Calculated properties

[r2SCAN] SnZr2(21-31) surface (space group P-62m): surface energy γ = 1.72 J m⁻²
[r2SCAN] RuMn4SiB2(114) surface (space group I4/mcm): surface energy γ = 2.28 J m⁻²
[r2SCAN] IrKS2(10-10) surface (space group P-3m1): surface energy γ = 0.64 J m⁻²
[r2SCAN] LaCrTeO6 (space group P-31c), (10-11) surface (remark: may be polar): surface energy γ = 1.32 J m⁻²